Simulation summary

Ag2BaFeV2O8 [P-3m1] by DFT-HSE06 => maximum spin magnetic moment on a single atom 3.652 μB